| crystal | case | theory | remark | result |
|---|---|---|---|---|
| amorphous HfO2 with 6.7 OH/nm² | MoO2Cl2 adsorbed on a full inhibitor layer of acetylacetone (enol) (bound by Hacac + OH* → C5H7O2* + H2O; 3.3 per nm²), 1.19 nm² surface unit cell | transition-state theory on optB88-vdW//r2SCAN+rVV10 | not checked against measurements; one patch of a glass that a learned potential made; with estimated vibrations | Arrhenius desorption activation energy of the intact molecule at 400 °C 0.63 eV; log10 of the molecular desorption rate constant in s⁻¹ at 250 °C 10.3; log10 of the molecular desorption rate constant in s⁻¹ at 400 °C 11.7; log10 of the molecular desorption rate constant in s⁻¹ at 550 °C 12.6 |
| clean Cu(111) surface | Hf(NO3)4 adsorbed on a full inhibitor layer of acetylacetone (enol) (bound by Hacac → C5H7O2* + ½ H2; 2.7 per nm²), less one molecule per cell,, 1.48 nm² surface unit cell | transition-state theory on r2SCAN+rVV10 | not checked against measurements; with estimated vibrations | Arrhenius desorption activation energy of the intact molecule at 250 °C 2.03 eV; log10 of the pre-exponential factor for molecular desorption in s⁻¹ at 250 °C 17.8; log10 of the molecular desorption rate constant in s⁻¹ at 150 °C -6.5; log10 of the molecular desorption rate constant in s⁻¹ at 250 °C -1.8; log10 of the molecular desorption rate constant in s⁻¹ at 350 °C 1.3 |
| methylated amorphous SiO2 (a model of SiOCH), with 2.8 Si-CH3 and 1.4 OH per nm² | RuO4 adsorbed on a full inhibitor layer of pivalic acid (bound by tBuCOOH + OH* → C5H9O2* + H2O; 0.7 per nm²), 1.45 nm² cell | transition-state theory on rev-vdW-DF2//r2SCAN+rVV10 | not checked against measurements; one patch of a glass that a learned potential made; the slab may have a lower form; with estimated vibrations | Arrhenius desorption activation energy of the intact molecule at 250 °C 0.35 eV; log10 of the molecular desorption rate constant in s⁻¹ at 150 °C 11.3; log10 of the molecular desorption rate constant in s⁻¹ at 250 °C 12.1; log10 of the molecular desorption rate constant in s⁻¹ at 350 °C 12.6 |
| amorphous Si3N4 film surface with NH2 and NH site densities of 4.3 and 4.3 nm⁻², respectively | (benzene)(1,3-cyclohexadiene)ruthenium adsorbed on a full inhibitor layer of acetic acid (bound by AcOH + NH2* → C2H3O2* + NH3; 4.3 per nm²), 1.16 nm² surface unit cell | transition-state theory on HSE06-D3(BJ)//r2SCAN+rVV10 | not checked against measurements; one patch of a glass that a learned potential made; the slab has a lower form; with estimated vibrations | Arrhenius desorption activation energy of the intact molecule at 250 °C 0.74 eV; log10 of the molecular desorption rate constant in s⁻¹ at 150 °C 9.1; log10 of the molecular desorption rate constant in s⁻¹ at 250 °C 10.8; log10 of the molecular desorption rate constant in s⁻¹ at 350 °C 11.9 |
| bare Ru(0001) | Hf(NO3)4 adsorbed on a full inhibitor layer of acetic acid (bound by AcOH → C2H3O2* + ½ H2; 7.6 per nm²), 1.57 nm² cell | transition-state theory on rev-vdW-DF2//r2SCAN+rVV10 | not checked against measurements; the adsorbed precursor is ionized, so this holds only at about one per cell; with estimated vibrations | Arrhenius desorption activation energy of the intact molecule at 250 °C 0.73 eV; log10 of the molecular desorption rate constant in s⁻¹ at 150 °C 8.9; log10 of the molecular desorption rate constant in s⁻¹ at 250 °C 10.6; log10 of the molecular desorption rate constant in s⁻¹ at 350 °C 11.7 |
| clean C54-TiSi2(001) surface | MoO2Cl2 adsorbed on a full inhibitor layer of butanethiol (bound by BuSH → C4H9S* + H*; 5.1 per nm²), 1.57 nm² surface unit cell | transition-state theory on r2SCAN+rVV10 | not checked against measurements; the slab has a lower form; with estimated vibrations | Arrhenius desorption activation energy of the intact molecule at 400 °C 0.54 eV; log10 of the pre-exponential factor for molecular desorption in s⁻¹ at 400 °C 16.4; log10 of the molecular desorption rate constant in s⁻¹ at 250 °C 11.2; log10 of the molecular desorption rate constant in s⁻¹ at 400 °C 12.4; log10 of the molecular desorption rate constant in s⁻¹ at 550 °C 13.1 |
| amorphous Al2O3 with 7.2 OH/nm² | MoO2Cl2 adsorbed on a full inhibitor layer of phenol (bound by phenol + OH* → C6H5O* + H2O; 3.6 per nm²), 1.11 nm² surface unit cell | transition-state theory on r2SCAN+rVV10 | not checked against measurements; one patch of a glass that a learned potential made; the slab has a lower form; with estimated vibrations | Arrhenius desorption activation energy of the intact molecule at 400 °C 0.44 eV; log10 of the pre-exponential factor for molecular desorption in s⁻¹ at 400 °C 16.4; log10 of the molecular desorption rate constant in s⁻¹ at 250 °C 12.1; log10 of the molecular desorption rate constant in s⁻¹ at 400 °C 13.1 |
| bare W(110) | WCl5 adsorbed on a full inhibitor layer of butanethiol (bound by BuSH → C4H9* + S* + ½ H2; 2.7 per nm²), less one molecule per cell,, 1.48 nm² cell | transition-state theory on rev-vdW-DF2//r2SCAN+rVV10 | not checked against measurements; with estimated vibrations | Arrhenius desorption activation energy of the intact molecule at 400 °C 4.50 eV; log10 of the molecular desorption rate constant in s⁻¹ at 250 °C -25.8; log10 of the molecular desorption rate constant in s⁻¹ at 400 °C -16.1; log10 of the molecular desorption rate constant in s⁻¹ at 550 °C -10.0 |
| amorphous Ta2O5 with 4.7 OH per nm² | tetrakis(dimethylamido)hafnium adsorbed on a full inhibitor layer of aniline (bound by aniline + OH* → C6H6N* + H2O; 3.9 per nm²), less one molecule per cell,, 1.27 nm² cell | transition-state theory on optB88-vdW//r2SCAN+rVV10 | not checked against measurements; one patch of a glass that a learned potential made; the slab has a lower form; with estimated vibrations | Arrhenius desorption activation energy of the intact molecule at 250 °C 0.89 eV; log10 of the molecular desorption rate constant in s⁻¹ at 150 °C 8.5; log10 of the molecular desorption rate constant in s⁻¹ at 250 °C 10.5; log10 of the molecular desorption rate constant in s⁻¹ at 350 °C 11.9 |
| m-ZrO2(-111) hydroxylated with 4.5 bridging OH nm⁻² | MoO2Cl2 adsorbed, 1.33 nm² surface unit cell | transition-state theory on rev-vdW-DF2//r2SCAN+rVV10 | not checked against measurements; includes a rearrangement of the surface | Arrhenius desorption activation energy of the intact molecule at 250 °C 2.12 eV; log10 of the molecular desorption rate constant in s⁻¹ at 150 °C -7.3; log10 of the molecular desorption rate constant in s⁻¹ at 250 °C -2.5; log10 of the molecular desorption rate constant in s⁻¹ at 350 °C 0.8; log10 of the molecular desorption rate constant in s⁻¹ at 450 °C 3.2 |
| Cu2O(100) with 5.6 bridging OH per nm² (a model of copper's native oxide) | pyridine adsorbed, 1.43 nm² cell | transition-state theory on rev-vdW-DF2//r2SCAN+rVV10 | not checked against measurements | Arrhenius desorption activation energy of the intact molecule at 250 °C 0.55 eV; log10 of the molecular desorption rate constant in s⁻¹ at 150 °C 9.7; log10 of the molecular desorption rate constant in s⁻¹ at 250 °C 11.0; log10 of the molecular desorption rate constant in s⁻¹ at 350 °C 11.8; log10 of the molecular desorption rate constant in s⁻¹ at 450 °C 12.4 |
| clean Mo(110) surface | tetrakis(dimethylamido)hafnium adsorbed on a full inhibitor layer of aniline (bound by aniline → C6H6N* + ½ H2; 2.6 per nm²), 1.54 nm² surface unit cell | transition-state theory on rev-vdW-DF2//r2SCAN+rVV10 | not checked against measurements; with estimated vibrations | Arrhenius desorption activation energy of the intact molecule at 250 °C 0.64 eV; log10 of the molecular desorption rate constant in s⁻¹ at 150 °C 11.4; log10 of the molecular desorption rate constant in s⁻¹ at 250 °C 12.9 |